GdCuO2 (space group P63/mmc) by PET-OMat-S (machine-learned potential) => lowest zone-centre optic mode frequency (negative when imaginary) 39.75 cm^-1
CaO₈Sn₂Sr₃ (space group No. 6) by r2SCAN+D3(BJ)-ATM => V/N 14 Å3/atom
SnHfO3 (space group R3m), -3% biaxial strain in the (0001) plane by GGA-PBEsol => calculated energy gap 2.6 eV
Ti2Rh (space group I4/mmm) by DFT-LDA => ΔH_f -0.6 eV per atom
BaBeGeO₄ (space group No. 8) by r²SCAN => electron band mass 0.47 m_e
S₂Se₂WZr (space group No. 156), (0001) plane strained biaxially by +1.6% by r2SCAN+rVV10 => unit cell dimension a 3.477 Å, unit-cell edge length c 12.65 Å, crystallographic density D_x 6.234 g/cm^3, mean nearest-neighbour distance 2.548 Å, d_min(Se–first shell) 2.582 Å, first-shell Se bond distance (max.) 2.672 Å
CaIrAl3 (space group I4mm) by HSE (remark: doubtful: it includes the strain energy of another functional's geometry) => ΔH_f -0.6 eV per atom
BCo₂Ga₂La (space group No. 123), shear strain of +3.38% between the [100] and [001] directions by PBEsol+SOC => DOS near E_F (about ±0.2 eV) 0.561 states/eV per atom, maximum atom-resolved spin moment 0.681 μB, maximum absolute site-resolved orbital moment m_orb 0.033 μB
1T-HfS₂ (space group No. 164) by DFT-LDA => calculated E_g^dir 1.574 eV
MgSi₂W₂ (space group No. 127) by GGA-PBEsol => Hill-averaged shear modulus G_H 107.8 GPa, Young's modulus (Voigt–Reuss–Hill average) 272.5 GPa, elastic tensor component C11 292.4 GPa, elastic tensor component C12 95.79 GPa, elastic tensor component C13 159.1 GPa, elastic tensor component C33 350.0 GPa
CuHf₈Rh₂Ru (space group No. 139) by PET-MAD-S 1.6 (machine-learned potential) => Hill-averaged shear modulus G_H 51.58 GPa, Young's modulus (Voigt–Reuss–Hill average) 136.7 GPa, elastic tensor component C11 201.1 GPa, elastic tensor component C12 93.06 GPa, elastic tensor component C13 106.2 GPa, elastic tensor component C33 162.2 GPa
RbVF6 (space group R-3m) by r²SCAN => orientationally averaged effective hole mass (harmonic average) 4.296 m_e
GeHfPt (space group No. 189) by PET-MAD-S 1.6 (machine-learned potential) (remark: doubtful: the cell is unstable against strain in DFT) => Hill-averaged shear modulus G_H 53.16 GPa, Young's modulus (Voigt–Reuss–Hill average) 144.0 GPa, Poisson's ratio (Hill) 0.354, polycrystalline longitudinal sound velocity 4.020 km s⁻¹, transverse acoustic velocity v_T in polycrystalline form 1.911 km s⁻¹, Debye temperature derived from elastic moduli 249.1 K
Ga₂PbTe₄ (space group No. 66) by PET-OMat-S (machine-learned potential) => ΔH_f -0.3 eV per atom
Ba₂CaSb₂Sr (space group No. 115) by GGA-PBEsol => ΔH_f -0.8 eV per atom
AgBa₂I₆Tl (space group No. 146) by r²SCAN (remark: without LO-TO splitting) => highest Γ-point phonon frequency 100 cm^-1